DFT results

- monoclinic PtSnSe4 (C2/m, no. 12): r2SCAN+D3(BJ) highest zone-centre vibration of the computed cell 235.5 cm⁻¹
- orthorhombic MoAl3 (Fmmm, no. 69): PET-OMat-S (machine-learned potential) highest zone-centre vibration of the computed cell 397.5 cm⁻¹
- cubic Sr4O3 (P-43m, no. 215): HSE06 hybrid DFT (remark: doubtful: two programs disagree under PBEsol) highest zone-centre vibration of the computed cell 356.8 cm⁻¹
- rhombohedral Sn3GeO4 (R3, no. 146): PET-OMat-S (machine-learned potential) highest zone-centre vibration of the computed cell 452.2 cm⁻¹, energy of mixing from SnO and GeO in the P213 structure -6.616 meV/atom
- ZnAt2 (P-3m1): PET-MAD-S 1.6+D3(BJ) (machine-learned potential) highest zone-centre vibration of the computed cell 146.1 cm⁻¹
- MnTe (Cmc21), -2.4% biaxial strain in the (100) plane: r2SCAN meta-GGA highest zone-centre vibration of the computed cell 196.6 cm⁻¹, largest spin moment on one atom 4.452 μB, energy relative to the unstrained cell 6.156 meV/atom, mean in-plane stress, positive in tension -1.265 GPa [measured: unstrained MnTe (NiAs type, P63/mmc): ordered moment = 5 μB (for Mn)]
- orthorhombic BaAgGe3 (Fmm2, no. 42): PET-MAD-S 1.6 (machine-learned potential) highest zone-centre vibration of the computed cell 190.3 cm⁻¹
- orthorhombic CsRbLi2Cl4 (Amm2, no. 38): HSE06 hybrid DFT highest zone-centre vibration of the computed cell 358.3 cm⁻¹